Simulation summary

Crystal; Space group; Case; measured; Method; Energy of formation [eV per atom]
CdRuSc2; Fm-3m, cubic; -; -; r2SCAN+rVV10; -0.41
IrMgMn; P4/nmm, tetragonal; -; -; DFT-r2SCAN; -0.35
B3CuNb5; Pm, monoclinic; -; -; DFT-r2SCAN; -0.56
Cu5Sc3; P21, monoclinic; no spin; -; DFT-r2SCAN; -0.21
CuIr2O5; Cmmm, orthorhombic; -; -; DFT-r2SCAN; -0.83
GaIn2Mg; R-3m, rhombohedral; -; -; DFT-r2SCAN; -0.05
La3LuO6; P-6m2, hexagonal; -; -; DFT-r2SCAN; -3.56
Ba3LaMo3O12; P-1, triclinic; -; -; r2SCAN+U; -2.77
SrNi4Si; Cmmm; -; -; DFT-r2SCAN; -0.28
In2O5Ta; P2/c, monoclinic; -; -; DFT-r2SCAN; -2.29
Ga2LaP3; I-4m2, tetragonal; -; -; r2SCAN+rVV10; -0.57
CoO4Pa; I41/amd, tetragonal; -; -; DFT-r2SCAN; -2.68
O6PtSi2; P-1, triclinic; -; -; DFT-r2SCAN; -2.12
BaHf2N4Sr; P21, monoclinic; -; -; DFT-r2SCAN; -1.47
GaLa2Sb3; Pnma, orthorhombic; no spin; -; r2SCAN+rVV10; -0.99
AgGaS2 (silver gallium disulfide); P3m1, trigonal; -; AgGaS2 (I-42d): formation enthalpy = -302.8 kJ/mol, or -0.7846 eV/atom (298 K, EMF); DFT-r2SCAN; -0.49